AlSnO3 in P-31m; HSE; theoretical smallest direct gap 3.468 eV